DFT results

Within r²SCAN+rVV10, N2H4 on bare wurtzite-structured ZnO(10-10) (associative (non-dissociative) adsorption at 0.75 nm⁻²) is found to have an adsorbate net charge from Bader analysis of 0.16 e and an E_vac(after adsorption) − E_vac(before adsorption) of -1.05 eV.

An O atom (bonded to 3 Ga; 2.40 Å from the defect) at an O vacancy holding two H (charge 0; as two H on metals; the missing O was bonded to 3 Ga; nearest metals Ga at 1.6 Å, Ga at 2.0 Å, Ga at 2.1 Å, Ga at 3.0 Å and Ga at 3.6 Å) in amorphous Ga2O3 was studied in LAK on r²SCAN geometries (remark: such values missed their lab check; a learned potential made the glass), where its NQCC C_Q for ¹⁷O equals 4.92 MHz.

A cobalt-for-aluminum substitution in alpha-aluminium oxide [R-3c, no. 167] (spin-polarized, total moment 2 μB at charge state 0 and 3 μB at charge state -1, not the lowest-energy structure but a metastable one at charge state 0) was studied in HSE (remark: a lower electronic state was found; such barriers missed their lab check, and real ones can be far lower), where its nonradiative hole capture barrier in the Marcus approximation, charge state -1 before capture equals 0.28 eV.

Within r²SCAN on HSE06 geometries, F on O's site next to La on Zr's site in monoclinic ZrO2 [P21/c] (charge +1, spin 1/2, on the O site with 3 Zr at a mean 2.09 Å, about C1 symmetry, nucleus: O with 1 O at 2.10 Å and 4 Zr at 2.22 to 2.47 Å, 2.1 Å from the atom with the most spin) (remark: a lower, rearranged state exists; in a test radical the isotropic part was over 25% off the all-electron value) is found to have an isotropic hyperfine interaction with the oxygen-17 nucleus of -90.7 MHz and an A_dip(¹⁷O) (A∥ = A_iso + 2A_dip) of -70.0 MHz.

AlI3 on Al-terminated γ-TiAl(110) with 8.8 Cl nm⁻² preadsorbed (slab cell with a surface area of 1.37 nm²) was studied in rev-vdW-DF2 (remark: this method missed its lab check on clean surfaces; the surface itself rearranges; the layer rearranges into a higher form than its reference, and a lower one may exist; the layer has a lower arrangement that the search missed; the search may have missed a lower arrangement of the layer; may include a further rebuilding of the surface; the layer is metastable), where its E_ads (negative if bound) equals -1.35 eV.

Within r²SCAN+rVV10//rev-vdW-DF2, the reaction Mo(CH2CHCH2)Cp(CO)2* → Mo(CH2CHCH2)Cp(CO)* + CO* on Mo(110) precovered with 11.4 H per nm² (slab cell with a surface area of 1.75 nm²) (remark: the same calculation in rev-vdW-DF2 missed its lab check on clean surfaces' barriers; an adsorbed state may be short-lived; the barrier may be far too high, as the top wasn't joined to the reactant; no saddle, as the path falls straight to the products) is found to have a top of the proposed energy profile, referenced to the adsorbed reactant of 0.62 eV.

A fluorine-for-oxygen substitution next to the hydrogen interstitial in cubic yttrium(III) oxide [Ia-3, no. 206] (charge -1, spin 1/2, about C1 symmetry, nucleus: F with 4 Y at 2.35 to 2.46 Å and 1 H at 2.48 Å, part of the defect, 2.35 Å from the atom with the most spin) was studied in HSE, where its N↑ − N↓ in the atom's Voronoi cell equals 0.004 electrons and its net p-electron spin within the atom's projector augmented-wave sphere equals 0.001 electrons.

Within PBEsol on r²SCAN geometries, iron diffusing by the vacancy mechanism in WSi2 (tungsten silicide) [I4/mmm, no. 139] (W-substitutional, in a pair with V_W, rich limits at Δμ_i = 0 or zero vacancy formation energy, whichever is reached first, without other compounds) (remark: the same calculation in r2SCAN missed its lab check; may not be converged with the cell's size; an upper bound; diffusion in real samples may be far faster) is found to have an activation energy of diffusion with equilibrium vacancies, W-rich of 9.78 eV and an activation energy of diffusion with equilibrium vacancies, Si-rich of 8.44 eV.